[r2SCAN meta-GGA] Sc2Ga3AlN6 (space group P2/m): unit-cell edge length a = 4.343 Å, cell length b = 4.332 Å, c = 6.767 Å
[r²SCAN+SOC] BaIrPdIn2 (space group Cmme), Pb substituting for In (5-fold site), 1 in 12 (remark: doubtful: it includes the strain energy of another functional's geometry): substitution energy = 0.29 eV
[PBEsol+DMFT] Fe4Co (space group Fmmm): largest long-lived d-shell local moment in the paramagnetic state = 1.812 Bohr magnetons, highest instantaneous on-site magnetic moment of the d electrons = 2.362 Bohr magnetons
[r²SCAN+SOC] LaPd2Au (space group Pmma), (001)-oriented surface, 20.5 Å thick layer (remark: doubtful: it includes the strain energy of another functional's geometry): surface energy γ = 1.07 J/m^2
[r²SCAN+SOC] RhIn4 (space group P2/m), neutral In_i, in the indium-rich limit, using a cell of 30 atoms (remark: doubtful: it includes the strain energy of another functional's geometry): defect formation energy = 0.59 eV
[DFT (PBEsol)] Li6Nb2PO6 (space group P1), close pair (remark: doubtful: the reference from which the result counts may be unsound): E_int of the pair (< 0 for attraction) = -0.293 eV
[HSE06 hybrid DFT] RhAlCl6, Co_Rh in a sheet, 1 in every 4 substituted: E_vac − E_CBM = 4.90 eV
[DFT-LDA] BaAuZn2Ge (space group I4mm), In_Au, 1 in every 5 substituted (remark: doubtful: it includes the strain energy of another functional's geometry): substitution energy = 0.52 eV